We ran PBEsol on the Zn2PdZr2 (100) surface in P4/mbm, No. 127 (t_film = 10.0 Å) and found that its surface energy is 1.8 J/m².
When the IrNb (001) surface in Pmma, No. 51 (t_film = 14.5 Å) is calculated with HSE06 (remark: doubtful: it includes the strain energy of another functional's geometry), the surface energy is 2.6 J/m².